Crystal, Symmetry, Case, Functional, Remark, Result
"Rh adatom on free-standing 1H-MoS2 monolayer with a MoS_3 vacancy cut from the upper face, one Mo removed with three of its S neighbours", -, -, HSE06+rVV10 on r2SCAN+rVV10 geometries, the same calculation in r2SCAN+rVV10 missed its lab check; the top is a crossing of two electronic states, relative energy of the permeation transition state (reference: isolated atom) -6.01 eV; energy of the penetration transition state referenced to the adatom on the pristine sheet -3.37 eV
cyclo[C(CH2CH3)(SiCl)CHCHCHCH] adsorbed on Ni/Si-terminated NiSi(010) (axes b < a < c), -, -, RPBE//rev-vdW-DF2, the same calculation in rev-vdW-DF2 missed its lab check, formation energy w.r.t. CH4(g) + SiH4(g) + HCl(g) + H2(g) 6.69 eV
a-InGaZnO4, -, "O atom (of a hydroxyl; neighbours Zn at 1.98 Å (which has 4 O), In at 2.32 Å (6 O), In at 2.37 Å (7 O); H at 0.990 Å; 0.99 Å from the defect) at interstitial H (charge -1; as a hydroxyl; nearest metals In at 2.6 Å, Zn at 2.6 Å, Ga at 2.7 Å, In at 2.7 Å and In at 2.7 Å)", HSE06 on r2SCAN geometries, "such values missed their lab check; a learned potential made the glass; metals trap two of the electrons, and in HSE06 such forms are almost never as stable as charge +1", C_Q (e²qQ/h) of ¹⁷O -4.65 MHz; quadrupole asymmetry parameter η 0.68
YNi3Ga2, P6/mmm, r2SCAN structure, r2SCAN + Boltzmann transport with a constant mean free path, this method missed its lab check; the mean Hall coefficient's sign depends on the scattering that is assumed; so anisotropic that a polycrystal's value can lie far from the mean, weak-field ordinary Hall coefficient at 295 K with the magnetic field along the a axis -2.39 ×10⁻¹⁰ m³/C; initial slope dρ_H/dB of the ordinary Hall resistivity at 295 K for B ∥ c (negative if electron-like) -3.83 ×10⁻¹⁰ m³/C; direction-averaged ordinary low-field Hall coefficient R_H at 295 K (negative for electrons) -2.87 ×10⁻¹⁰ m³/C
gaseous Co(NO), -, name: nitrosylcobalt, binary-encounter-Bethe (BEB) theory on Hartree-Fock orbitals with an ωB97M-V threshold, not checked against measurements; its ionization threshold is unsure; Hartree-Fock's electronic state may differ from DFT's; a ground state's spin is unsure; spin-contaminated; lacks the spin-orbit correction, Maxwellian EII rate coefficient at kT_e = 2 eV 3.8e-16 m³/s; Maxwellian EII rate coefficient at kT_e = 3 eV 2.2e-15 m³/s; Maxwellian EII rate coefficient at kT_e = 5 eV 1e-14 m³/s; Maxwellian EII rate coefficient at kT_e = 10 eV 4.5e-14 m³/s
Si–F bond scission by OH⁻(aq) in the Si(SiH3)3–F cluster representing a halogen-etched Si surface, -, "associative pathway, 6 additional explicit waters, etchant concentration 1 mol/L", PBE0-D3(BJ)/SMD//B3LYP-D4, this method missed its lab check, "Gibbs energy change ΔG for forming the prereaction complex from the separated reactants at 25 °C 26.4 kJ mol⁻¹; free energy of the adduct intermediate relative to the isolated reactants at 25 °C -5.7 kJ mol⁻¹; Gibbs energy of the Si–F cleavage transition state (TS2) at 25 °C measured from the reactants at infinite separation -6.4 kJ mol⁻¹; relative free energy of the product complex (PC) at 25 °C, with the sum of the isolated reactants set to zero -34.8 kJ mol⁻¹"
a-HfO2 with an OH site density of 6.7 sites/nm², -, "reaction O-H* + HfI4 → O-HfI3* + HI at a full inhibitor layer of butylphosphonic acid (bound by BuPO3H2 + OH* → PC4H10O3* + H2O; 3.3 per nm²), less one molecule per cell,, at a gas pressure of 10 Pa, in a 1.19 nm² simulation cell", transition-state theory on r2SCAN+rVV10, "not checked against measurements; from a constrained structure, not a true saddle; one patch of a glass that a learned potential made; the products lie above the transition state; with estimated vibrations", log10 of the first-order pre-exponential factor for reaction of the adsorbed species in s⁻¹ at 250 °C 12.3; decadic logarithm of the rate coefficient in s⁻¹ for reaction out of the adsorbed state at 250 °C 3.4
cubic Rh(775) surface, "Fm-3m, no. 225", "vicinal to (111), no surface reconstruction", LDA on rescaled PBEsol geometries, not checked against measurements, surface energy 2.82 J m⁻²
SiHCl* → SiCl* + H* on the Si-terminated TaSi2(10-12) surface, -, -, harmonic transition-state theory on optB88-vdW//rev-vdW-DF2, the same calculation in rev-vdW-DF2 missed its lab check on barriers, "log10 of the forward rate constant in s⁻¹ at 200 °C 13.0; log10 of the forward rate constant in s⁻¹ at 300 °C 13.0; log10 of the forward rate constant in s⁻¹ at 400 °C 13.1; lg(k_rev/s⁻¹) at 300 °C, site-normalised, unit coverages 10.6"
polar orthorhombic (Pca21) HfO2 with Be on 6.25% of the cation sites and compensating vacancies on 3.12% of the O sites, -, "stress-free, one quasi-random Hf30Be2O62 cell, uniform polarization reversal through the tetragonal structure", HSE06 on r2SCAN+rVV10 geometries, the tetragonal structure is distorted, calculated E_g (at the transition state) 5.81 eV
dissociative electron attachment to gas-phase ReOBr yielding ReO⁻ + Br, -, -, PBE0-D3(BJ)//ωB97X-D3(BJ), not checked against measurements, 0 K thermochemical limit for the reaction 2.63 eV
monolayer MoS2 with 2.9 S per nm² replaced by Cl, -, lateral cell area of 1.40 nm², HSE06//r2SCAN+rVV10, -, HOMO level of the slab relative to vacuum -5.02 eV; conduction band minimum of the slab relative to vacuum -4.14 eV
reaction Ir(acac)3* → Ir(CH3C(O)CC(CH3)O)(acac)2* + H* on Ir(111) precovered with 1.9 acac per nm², -, "1.61 nm² cell, acac: acetylacetonate", optB88-vdW//rev-vdW-DF2, "the same calculation in rev-vdW-DF2 missed its lab check on clean surfaces' barriers; the barrier may be too high, as the path starts above the reactants' lowest state", activation barrier relative to the adsorbed reactant 1.21 eV
"EtOH adsorbed on Si(100)-(2×1), with one F on each dimer atom", -, "molecular adsorption, coverage 0.85 nm⁻²", ωB97M-V//r2SCAN+rVV10, not checked against measurements, "adsorption energy, negative when adsorption is favourable -0.66 eV"
electron attachment to an isolated Al(O2CH)3 molecule with dissociation into neutral Al(O2CH)2 and the O2CH⁻ anion, -, -, r2SCAN-D4//ωB97X-D3(BJ), not checked against measurements, 0 K thermochemical limit for the reaction 2.45 eV
free-standing 2H-MoSe2 monolayer with an adsorbed C atom, -, -, HSE06, "the same atoms are lower as another defect; such sites, shapes and spins missed their lab check", net magnetic moment from spin at q = +2 0.0 Bohr magnetons; d(C–Se) to the nearest neighbour at q = +2 1.94 Å; Δz of C above the outermost atomic plane (q = +2) 0.23 Å; Bader charge on C (q = +2) -0.84 e; net magnetic moment from spin at q = +1 1 Bohr magnetons; d(C–Se) to the nearest neighbour at q = +1 1.92 Å